orthorhombic MgZr₃ (Cmcm, No. 63)
functional: optB88-vdW
average volume per atom: 22.6 Å3/atom